DFT results

With GFN1-xTB (tight binding), we obtain for monoclinic Ti3SnO8 in C2/m (ε_biax = +2.4% in the (001) plane, all other strains zero) a hole effective mass (harmonic mean over directions) of 0.836 m_e, a strain-induced change in total energy of 9.294 meV atom⁻¹ and a mean in-plane stress σ_∥ (positive = tensile) of 6.628 GPa.

Calculations on monoclinic Cu2InAlO4 in C2/m (ε_[100] = -0.5%, uniaxial) with PBE yield a strain-induced change in total energy of 0.260 meV atom⁻¹ and a uniaxial stress σ (positive in tension) of -1.340 GPa.

With LDA, we obtain for WReS4 in P-6m2 a formation energy per atom of -0.74 eV per atom.

With PBE, we obtain for orthorhombic TiRu3Al6 in Amm2 a DOS near E_F (about ±0.2 eV) of 0.416 states/eV per atom.

Calculations on B2 ruthenium monosilicide ((001) in-plane biaxial strain of -1%) with RPBE yield a cell volume per atom of 12.6 Å^3/atom.

With rSCAN, we obtain for hexagonal NbWIr6 in P-6m2 (ε_[0001] = +1%, uniaxial) a computed band gap of 0.00 eV.

Calculations on monoclinic FeMoPBi in Pm (at the lattice parameters of FeMoPSb) with vdW-DF-C09 yield a magnetization M of 0.05 μB per atom.

With rev-vdW-DF2, we obtain for V3ReS8 in P-6m2 (at 1.5 GPa) a DOS near E_F (about ±0.4 eV) of 0.680 states/eV per atom, a spin polarization near the Fermi level of -6.15 % and a maximum local spin moment of 0.650 μB.